DFT results

compound  case  method  remark  result
hydroxylated m-HfO2(-111) slab with 2.3 singly coordinated and 2.3 bridge-bonded OH groups per nm² of surface  surface O atom (bonded to 2 Hf, and to Si of the adsorbate; 0.5 Å below the adsorbate-free surface's top heavy atom) beside reacted Si2Cl6 (split into Cl5Si2 (on Hf and O) and Cl (on Hf)), surface coverage 0.76 nm⁻²  HSE06 ΔSCF on r2SCAN+rVV10 geometries  its lab check passed, but had no case like this; other products may be lower  EB(O 1s) (adsorbate-free surface E_vac = 0, calibrated to one experimental line) 536.26 eV; O 1s binding energy shift relative to the substrate peak 1.07 eV
α-cristobalite SiO2(101) with 4.9 single silanols per nm²  O atom (in Cl2HOSi; bonded to H and Si; accepting an H bond from O, donating an H bond to O) of the adsorbed product of the step O-SiCl3* + H2O → O-SiCl2(OH)* + HCl (earlier: SiCl4 binds at O-H and loses Cl as HCl), coverage 0.61 per nm²  HSE06 ΔSCF on r2SCAN+rVV10 geometries  its lab check passed, but had no case like this; the product may have lower forms  EB(O 1s) (adsorbate-free surface E_vac = 0, calibrated to one experimental line) 538.53 eV; O 1s binding energy shift relative to the substrate peak 0.58 eV
hydroxylated (001) surface of anatase TiO2 with 4.7 terminal OH groups per nm²  surface O atom (bonded to Ti, and to Si of the adsorbate; accepting an H bond from O; 0.1 Å above the adsorbate-free surface's top heavy atom) beside the adsorbed product of the step O-H* + SiMe3(NMe2) → O-SiMe3* + HNMe2, surface coverage 0.78 nm⁻²  r2SCAN ΔSCF on r2SCAN+rVV10 geometries  its lab check passed, but had no case like this; the real surface's full reconstruction is left out; the product may have lower forms  EB(O 1s) (adsorbate-free surface E_vac = 0, calibrated to one experimental line) 536.28 eV; O 1s binding energy shift relative to the substrate peak 0.63 eV; initial-state component of the O 1s binding energy shift with respect to the substrate line -0.19 eV; relaxation contribution to the O 1s chemical shift with respect to the substrate peak 0.82 eV
pristine (-111) facet of m-ZrO2  surface O atom (bonded to 2 Zr, and to B of the adsorbate; level with the adsorbate-free surface's top heavy atom) beside reacted B2H6 (rearranged), surface coverage 0.75 nm⁻²  PBEsol ΔSCF on r2SCAN+rVV10 geometries  its lab check passed, but had no case like this; other products may be lower  EB(O 1s) (adsorbate-free surface E_vac = 0, calibrated to one experimental line) 536.04 eV; O 1s binding energy shift relative to the substrate peak 0.70 eV
hydroxylated α-Al2O3(0001) surface with 15.3 bridging OH groups per nm²  surface O atom (bonded to 2 Al, and to Al of the adsorbate; accepting an H bond from O; 0.1 Å below the adsorbate-free surface's top heavy atom) beside the adsorbed product of the step O-AlMe(OiPr)* + H2O → O-Al(OH)(OiPr)* + CH4 (earlier: AlMe2(OiPr) monomer binds at O-H and loses Me as CH4), surface coverage 0.73 nm⁻²  PBEsol ΔSCF on r2SCAN+rVV10 geometries  its lab check passed, but had no case like this; the product may have lower forms  EB(O 1s) (adsorbate-free surface E_vac = 0, calibrated to one experimental line) 533.98 eV; O 1s binding energy shift relative to the substrate peak -0.36 eV
bare, unpassivated (110) RuAl  O atom (in C5CrO5; bonded to C, and to Ru of the surface; one of 2 alike) of reacted Cr(CO)6 (split into C5CrO5 (on Al and Ru) and CO (on Al and Ru)), surface coverage 1.00 nm⁻²  PBEsol ΔSCF on r2SCAN+rVV10 geometries  its lab check passed, but had no case like this; other products may be lower  EB(O 1s) (EF = 0, calibrated to one experimental line) 530.94 eV
bare W(110)  O atom (bonded to C, and to 2 W of the surface; one of 2 alike) of intact adsorbed tricarbonyl(2,3-dimethylbutadiene)ruthenium, coverage 0.88 per nm²  RPBE ΔSCF on r2SCAN+rVV10 geometries  its lab check passed, but had no case like this; at best metastable, as a reacted form is lower  EB(O 1s) (EF = 0, calibrated to one experimental line) 531.43 eV
bare Ru(0001)  O atom (bonded to C and Si) of intact adsorbed Si(OEt)4, coverage 0.99 per nm²  r2SCAN ΔSCF on r2SCAN+rVV10 geometries  its lab check passed, but had no case like this; the hole is probably overscreened in this small cell; a charge-transfer final state, so the main line may lie higher  EB(O 1s) (EF = 0, calibrated to one experimental line) 533.74 eV
hydroxyl-covered hexagonal La2O3(0001) bearing 10.0 OH groups per square nanometer  surface O atom (bonded to H and 2 La; accepting an H bond from O; level with the surface's top heavy atom)  PBEsol ΔSCF on r2SCAN+rVV10 geometries  its lab check passed, but had no case like this; one of several forms of this termination; the surface is metastable, as it has a lower form; a little less sure, as it converged slowly  O 1s BE (vs. E_vac, one-point calibration to experiment) 534.23 eV
clean Cu(111)  O atom (bonded to 3 Cu of the surface) of reacted N2O (split into N2 (on Cu) and O (on Cu)), surface coverage 1.14 nm⁻²  PBEsol ΔSCF on r2SCAN+rVV10 geometries  other products may be lower  EB(O 1s) (EF = 0, calibrated to one experimental line) 529.06 eV
hydrogen-terminated silicon (111) with one hydrogen atom on each outermost silicon atom  O atom (in C5H9O2; bonded to H and C; donating an H bond to O) of reacted acetylacetone (enol) (turned into C5H9O2 (with H from the slab, on Si)), surface coverage 0.87 nm⁻²  PBEsol ΔSCF on r2SCAN+rVV10 geometries  other products may be lower  EB(O 1s) (adsorbate-free surface E_vac = 0, calibrated to one experimental line) 537.37 eV